DFT results

Q: What does HSE06 give for Cd2PbSrO2S2 in P3m1, trigonal?
A: The calculated minimum direct energy gap is 2.915 eV.